Computed values

* K3ScH5F in P1: LDA (remark: doubtful: it includes the strain energy of another functional's geometry) energy relative to the composition-weighted average of K$_{3}$ScF$_{6}$ and K$_{3}$ScH$_{6}$ in their C2/m forms -6.280 meV per atom